1. Sr7PbCu8O16 in I4/mmm: r2SCAN+U largest atomic magnetic moment 0.54 Bohr magnetons, magnetization 0.00 T, E(lowest non-FM order) − E(FM) -132.3 meV per magnetic atom
2. monoclinic AgAlSeS in Cc, no. 9: DFT (r2SCAN) net spin moment 0.0 μ_B/atom
3. tetragonal Ta$_5$Ga$_3$ in I4/mcm, no. 140: DFT (r2SCAN) K$_0$ 199 GPa
4. orthorhombic Nb$_3$Ni$_3$Ga$_2$ in Cmcm, no. 63, (0 1 0) surface, spin polarization neglected: DFT (r2SCAN) E$_{vac}$ − E$_F$ 4.7 eV
5. orthorhombic Ca$_3$CuAg in Pmc2$_1$, no. 26, (1 0 1) surface: r2SCAN+rVV10 specific surface energy 0.8 J m⁻²
6. monoclinic Ag$_2$HgGeS$_4$ in Pc, no. 7, (0 1 0) surface, sites: 1: the study of adsorption in the RPA (on RPBE's orbitals and r2SCAN's structures) adsorption energy of CO in the random phase approximation -0.03 eV
7. orthorhombic SrTi$_2$O$_5$ in Pnma, no. 62: hybrid DFT (HSE06) electron complexity factor (HSE06) 1.3, HSE06 conduction-band effective mass in the light-mass direction 1.11 m_e, m$_e$* (HSE06, heaviest direction) 5.50 m_e, minimum vertical separation between the two lowest conduction bands near the CBM (HSE06) 0.00 eV, assured HSE06 conduction-band complexity factor 1.3, assured conduction-band density of states effective mass at the HSE06 level 2.34 m_e
8. NbSi15B8P8 in C2, (11-2) surface: DFT (r2SCAN) (remark: may be polar) specific surface energy 1.6 J m⁻²
9. NaCl-type scandium antimonide: DFT-PBEsol net spin moment 0.0 μ_B/atom
10. Na8Tl7Ni8FeF48 in P312: hybrid DFT (HSE06) E$_f$ -2.3 eV per atom
11. orthorhombic CaHo$_8$Cu$_8$Pb$_7$ in Fmm2, no. 42: DFT (r2SCAN) E$_f$ -0.3 eV per atom
12. orthorhombic CsCuO in Cmcm, no. 63: hybrid DFT (HSE06) calculated band gap E$_g$ 2.2 eV
13. scheelite cerium(IV) germanate, (0 0 1) surface: DFT (r2SCAN) specific surface energy 0.9 J m⁻²
14. tetragonal TiFe$_2$Al$_5$ in I4/mmm, no. 139, (1 1 4) surface: DFT (r2SCAN) specific surface energy 1.4 J m⁻²
15. monoclinic iodyl disulfate in P2$_1$/c, no. 14: r2SCAN+rVV10 mass per unit volume 4.02 g cm⁻³, energy relative to competing phases -31 meV atom⁻¹, cohesive energy per atom 3.50 eV per atom
16. BeCdGe2P4 in I-42m, (213) surface: DFT (r2SCAN) (remark: may be polar) specific surface energy 0.9 J m⁻²
17. Rh7Ga in Fm-3m, face: (1 0 0): a learned potential, on slabs that it relaxed and DFT didn't area-weighted surface energy of the Wulff shape (MLIP-relaxed slabs, no DFT relaxation) 2.67 J m⁻², percentage area of the dominant form in the equilibrium habit, from slabs optimised with a machine-learned interatomic potential and not DFT 55 %, flatness of the equilibrium crystal shape from slabs relaxed with a machine-learning potential rather than DFT 1, elongation of the Wulff construction from slabs optimized with a machine learning interatomic potential but not with DFT 1, equilibrium morphology sphericity (slabs optimised by ML potential, not by DFT) 0.95, A({100})/A$_{total}$ in the Wulff construction (slabs relaxed by MLIP only, not DFT) 11.6 %
18. Ruddlesden–Popper Ba$_3$Zr$_2$O$_7$: py-sc-fermi, on r2SCAN's energies with HSE06's band edges Fermi energy E$_F$ above the valence band maximum at 700 K 1.20 eV, common logarithm of the number of mobile holes per cubic centimetre at 700 K 12.6
19. Sc5Te in P4/mmm: r2SCAN+rVV10 degree of elongation of the equilibrium particle shape 1, Wulff shape flatness 1.54, Wulff area fraction of the main facet family 35 %, Wulff-shape surface energy Σγ_hkl A$_{hkl}$/ΣA_hkl 1.041 J m⁻², formation energy at a particle size of 5 nm -0.187 eV per atom, particle sphericity from the Wulff construction 0.91
20. tetragonal CuInSnSe$_4$ in I$\bar{4}$, no. 82: hybrid DFT (HSE06) calculated band gap E$_g$ 1.3 eV [observed: CuInSnSe4 (tetragonal): band gap = 0.71 eV]
21. LaMg5Zn2 in Immm, (103) surface: DFT (r2SCAN) H$_2$ adsorption energy ΔE$_{ads}$ in the molecular state from r2SCAN -0.13 eV
22. rhombohedral LuBiTe$_3$ in R3m, no. 160: hybrid DFT (HSE06) calculated E$_g$^dir 1.42 eV, calculated E$_g$ (with SOC) 0.08 eV
23. orthorhombic Ba$_8$Sr$_2$Au$_3$RhO$_{16}$ in Pmm2, no. 25: DFT (r2SCAN) mean atomic volume 17 Å³/atom
24. orthorhombic LuFe$_2$BC in Cmcm, no. 63: DFT (r2SCAN) elastic shear modulus 107 GPa, elastic modulus 268 GPa